Computed values

1. Rb2NaNbTe4 (I-42m): r²SCAN+rVV10 electron DOS mass mde 0.80 m_0, 300 K effective density of conduction-band states NC 1.8e+19 cm⁻³, CB1–CB2 separation 0.04 eV, effective mass of holes 0.76 m_0, hole density-of-states effective mass 1.6 m_0, hole effective density of states (Nv) at 300 K 4.9e+19 cm⁻³
2. Nd2AlO3N (I4mm): r²SCAN electron DOS mass mde 0.36 m_0, 300 K effective density of conduction-band states NC 5.5e+18 cm⁻³, CB1–CB2 separation 2.59 eV, effective mass of holes 0.68 m_0, hole density-of-states effective mass 2.3 m_0, hole effective density of states (Nv) at 300 K 8.9e+19 cm⁻³
3. RbZn4SbO7 (P63mc): r²SCAN electron DOS mass mde 0.22 m_0, 300 K effective density of conduction-band states NC 2.5e+18 cm⁻³, CB1–CB2 separation 1.86 eV, effective mass of holes 3.4 m_0, hole density-of-states effective mass 9.5 m_0, hole effective density of states (Nv) at 300 K 7.3e+20 cm⁻³
4. rubidium rhenium fluoride Rb2ReF6 (P-3m1): r²SCAN electron DOS mass mde 21 m_0, 300 K effective density of conduction-band states NC 2.4e+21 cm⁻³, energy difference from the first conduction band to the next with the same spin 0.00 eV, effective mass of holes 31 m_0, hole density-of-states effective mass 26 m_0, hole effective density of states (Nv) at 300 K 3.3e+21 cm⁻³